Computed values

harmonic transition-state theory on rev-vdW-DF2 predicts that the reaction Al(Me-amd)(C2H5)* → Al(Me-amd)* + C2H5* on Al/Cu-terminated η2-CuAl(001) (axes b < c < a) (Me-amd: N,N'-dimethylacetamidinate) (remark: this method missed its lab check on barriers; a much lower path may exist) has a log₁₀ of the forward rate constant kf (s⁻¹) at 200 °C of -1.8, a log₁₀ of the forward rate constant kf (s⁻¹) at 300 °C of 1.4, a log₁₀ of the forward rate constant kf (s⁻¹) at 400 °C of 3.6 and a log10 of the reverse rate constant in s⁻¹ at 300 °C, per site at unit coverages of 6.7.

harmonic transition-state theory on r2SCAN+rVV10//rev-vdW-DF2 predicts that the reaction Ru(CH2CHCH2)2(cod)* → Ru(CH2CHCH2)(CH2CCH2)(cod)* + H* on Ru(0001) precovered with 1.9 CH2CHCH2 per nm² (1.59 nm² cell, cod: 1,5-cyclooctadiene) (remark: the same calculation in rev-vdW-DF2 missed its lab check on clean surfaces' barriers; may be too fast, as any rise to the separated fragments isn't counted) has a log₁₀ of the forward rate constant kf (s⁻¹) at 200 °C of 7.3, a log₁₀ of the forward rate constant kf (s⁻¹) at 300 °C of 8.4 and a log₁₀ of the forward rate constant kf (s⁻¹) at 400 °C of 9.2.

harmonic transition-state theory on r2SCAN+rVV10//rev-vdW-DF2 gives the reaction Ru(acac)2(CO)2* → Ru(acac)2(CO)* + CO* on Al-terminated RuAl(100) precovered with 4.3 C2H5 per nm² (1.61 nm² cell, acac: acetylacetonate) (remark: the same calculation in rev-vdW-DF2 missed its lab check on clean surfaces' barriers; may be too fast, as any rise to the separated fragments isn't counted) a log₁₀ of the forward rate constant kf (s⁻¹) at 200 °C of -11.9, a log₁₀ of the forward rate constant kf (s⁻¹) at 300 °C of -7.6, a log₁₀ of the forward rate constant kf (s⁻¹) at 400 °C of -4.6 and a common logarithm of the reaction probability per surface collision from the gas phase at 300 °C, layer blocking not included of -14.7.

harmonic transition-state theory on r2SCAN+rVV10//rev-vdW-DF2 predicts that CH3CHCHC* dissociation to CH2CHCHC* + H* over the hexagonal MoSi2(10-11) surface with Si termination (remark: the same calculation in rev-vdW-DF2 missed its lab check on barriers) has a log₁₀ of the forward rate constant kf (s⁻¹) at 200 °C of -1.4, a log₁₀ of the forward rate constant kf (s⁻¹) at 300 °C of 1.1, a log₁₀ of the forward rate constant kf (s⁻¹) at 400 °C of 2.9 and a log10 of the reverse rate constant in s⁻¹ at 300 °C, per site at unit coverages of -0.1.

harmonic transition-state theory on RPBE//rev-vdW-DF2 gives C6H6* → cyclo[CCHCHCHCHCH]* + H* on the Ir(100) surface a log₁₀ of the forward rate constant kf (s⁻¹) at 200 °C of -0.8, a log₁₀ of the forward rate constant kf (s⁻¹) at 300 °C of 1.6, a log₁₀ of the forward rate constant kf (s⁻¹) at 400 °C of 3.3, a log10 of the reverse rate constant in s⁻¹ at 300 °C, per site at unit coverages of 6.8 and a log10 γ at 300 °C, γ = reaction probability per gas-surface collision of -3.5.

harmonic transition-state theory on RPBE//rev-vdW-DF2 predicts that the reaction Al(C2H5)3* → Al(C2H5)2* + C2H5* on Al/Co-terminated CoAl(110) precovered with 4.4 Cl per nm² (0.91 nm² cell) (remark: the layer rearranges into a higher form than its reference, and a lower one may exist; an adsorbed state may be short-lived; it may split as it lands; the saddle has no imaginary mode on a rigid slab; may be too fast, as any rise to the separated fragments isn't counted; the reactant is unbound in this method, so this means little) has a log₁₀ of the forward rate constant kf (s⁻¹) at 200 °C of 9.9, a log₁₀ of the forward rate constant kf (s⁻¹) at 300 °C of 10.3 and a log₁₀ of the forward rate constant kf (s⁻¹) at 400 °C of 10.6.

harmonic transition-state theory on RPBE//rev-vdW-DF2 predicts that the elementary step Al(C2H5)Br* → AlBr* + C2H5* on the Al-terminated D0₂₃-ZrAl3(110) slab has a log₁₀ of the forward rate constant kf (s⁻¹) at 200 °C of 7.3, a log₁₀ of the forward rate constant kf (s⁻¹) at 300 °C of 8.2, a log₁₀ of the forward rate constant kf (s⁻¹) at 400 °C of 8.8 and a log10 of the reverse rate constant in s⁻¹ at 300 °C, per site at unit coverages of 10.7.

harmonic transition-state theory on optB88-vdW//rev-vdW-DF2 predicts that the reaction Rh(CH2CHCHCH2)(Cp)* → Rh(CH2CHCHCH)(Cp)* + H* on Rh(111) (remark: the same calculation in rev-vdW-DF2 missed its lab check on barriers; an adsorbate's ring lies on the surface, and has nearly left its metal; DFT didn't follow the whole path) has a log₁₀ of the forward rate constant kf (s⁻¹) at 200 °C of 6.3, a log₁₀ of the forward rate constant kf (s⁻¹) at 300 °C of 7.4 and a log₁₀ of the forward rate constant kf (s⁻¹) at 400 °C of 8.1.

harmonic transition-state theory on rev-vdW-DF2 predicts that the reaction Hf(NH3)CpCl* → Hf(NH3)(Cp)* + Cl* on Hf/N-terminated HfN(100) (remark: this method missed its lab check on barriers) has a log₁₀ of the forward rate constant kf (s⁻¹) at 200 °C of 7.5, a log₁₀ of the forward rate constant kf (s⁻¹) at 300 °C of 8.4 and a log₁₀ of the forward rate constant kf (s⁻¹) at 400 °C of 9.1.

harmonic transition-state theory on rev-vdW-DF2 predicts that the dissociation of adsorbed HCHO into adsorbed HCO and H on Mo(110) with 2.3 preadsorbed Cp ligands per nm² (1.75 nm² surface supercell) (remark: this method missed its lab check on clean surfaces' barriers) has a log₁₀ of the forward rate constant kf (s⁻¹) at 200 °C of 10.6, a log₁₀ of the forward rate constant kf (s⁻¹) at 300 °C of 11.1, a log₁₀ of the forward rate constant kf (s⁻¹) at 400 °C of 11.4 and a log10 of the reverse rate constant in s⁻¹ at 300 °C, per site at unit coverages of 6.7.

harmonic transition-state theory on rev-vdW-DF2 predicts that SiH2Cl2* dissociation to SiH2Cl* + Cl* on the (111) face of Si-terminated NiSi2 carrying 5.2 CH2CHCH2 per nm² (1.15 nm² surface supercell) (remark: this method missed its lab check on clean surfaces' barriers; the surface itself rearranges; the layer has a lower arrangement that the search missed; the layer rearranges into a higher form than its reference, and a lower one may exist; the search may have missed a lower arrangement of the layer; the barrier may be too low, as DFT didn't follow the whole path) has a log₁₀ of the forward rate constant kf (s⁻¹) at 200 °C of -3.8, a log₁₀ of the forward rate constant kf (s⁻¹) at 300 °C of -0.9, a log₁₀ of the forward rate constant kf (s⁻¹) at 400 °C of 1.2 and a log10 of the reverse rate constant in s⁻¹ at 300 °C, per site at unit coverages of -3.3.

harmonic transition-state theory on rev-vdW-DF2 predicts that CH3CH2CH3(ads) → CH3CH2CH2(ads) + H(ads) on CoSi2(110) with mixed Co/Si termination (remark: this method missed its lab check on barriers) has a log₁₀ of the forward rate constant kf (s⁻¹) at 200 °C of 2.5, a log₁₀ of the forward rate constant kf (s⁻¹) at 300 °C of 4.1, a log₁₀ of the forward rate constant kf (s⁻¹) at 400 °C of 5.3, a log10 of the reverse rate constant in s⁻¹ at 300 °C, per site at unit coverages of 5.7 and a log10 γ at 300 °C, γ = reaction probability per gas-surface collision of -8.1.

harmonic transition-state theory on r2SCAN+rVV10//rev-vdW-DF2 gives the reaction IrCl(CO)3* → Ir(CO)3* + Cl* on Al/Ir-terminated IrAl(110) precovered with 5.9 Cl per nm² (1.02 nm² surface supercell) (remark: the same calculation in rev-vdW-DF2 missed its lab check on clean surfaces' barriers; the layer rearranges into a higher form than its reference, and a lower one may exist; an adsorbed state may be short-lived; the barrier may be far too high, as the top wasn't joined to the reactant; no saddle, as the path falls straight to the products; may be too fast, as any rise to the separated fragments isn't counted) a log₁₀ of the forward rate constant kf (s⁻¹) at 200 °C of 7.5, a log₁₀ of the forward rate constant kf (s⁻¹) at 300 °C of 8.5 and a log₁₀ of the forward rate constant kf (s⁻¹) at 400 °C of 9.2.

harmonic transition-state theory on rev-vdW-DF2 gives Cl transfer from adsorbed Ti(CH3)Cl2 to the Si/Ti-terminated C54-TiSi2(131) surface (unit cell with a < b < c) to give Ti(CH3)Cl* and Cl* (remark: this method missed its lab check on barriers) a log₁₀ of the forward rate constant kf (s⁻¹) at 200 °C of 4.2, a log₁₀ of the forward rate constant kf (s⁻¹) at 300 °C of 5.6, a log₁₀ of the forward rate constant kf (s⁻¹) at 400 °C of 6.6 and a log10 of the reverse rate constant in s⁻¹ at 300 °C, per site at unit coverages of 4.5.

harmonic transition-state theory on rev-vdW-DF2 predicts that the reaction H2* + Cl* → HCl* + H* on Al/Cu-terminated θ-CuAl2(101) (remark: this method missed its lab check on barriers) has a log10 of the forward rate constant in s⁻¹ at 200 °C, per site at unit coverages of -2.7, a log10 of the forward rate constant in s⁻¹ at 300 °C, per site at unit coverages of -0.6, a log10 of the forward rate constant in s⁻¹ at 400 °C, per site at unit coverages of 0.9 and a log10 of the reverse rate constant in s⁻¹ at 300 °C, per site at unit coverages of 11.0.

harmonic transition-state theory on optB88-vdW//rev-vdW-DF2 predicts that the reaction IrF2* + H* → IrF* + HF* on Si-terminated IrSi(011) (axes b < a < c) precovered with 10.2 F per nm² (1.57 nm² surface supercell) (remark: the same calculation in rev-vdW-DF2 missed its lab check on clean surfaces' barriers; the surface itself rearranges; the layer rearranges into a lower form than its reference; an adsorbed state may be short-lived; the layer has a lower arrangement that the search missed; the search may have missed a lower arrangement of the layer; may include a further rebuilding of the surface) has a log10 of the forward rate constant in s⁻¹ at 200 °C, per site at unit coverages of 5.3, a log10 of the forward rate constant in s⁻¹ at 300 °C, per site at unit coverages of 6.7 and a log10 of the forward rate constant in s⁻¹ at 400 °C, per site at unit coverages of 7.6.